Calculated properties

| formula | case | theory | remark | lowest principal static k-value | middle eigenvalue of ε_static | static dielectric constant κ along the highest-permittivity principal axis |
|---|---|---|---|---|---|---|
| SrTiO3 in its perovskite form | (110) film at -3% biaxial strain, space group Imma, pseudocubic axes a ≤ b, single domain at 0 K and fixed strain | DFT-LDA | the same calculation in r2SCAN+rVV10 missed its lab check; functionals disagree on whether it's polar; omits the quantum motion that keeps real SrTiO3 non-polar | 69.5 | 450 | 580 |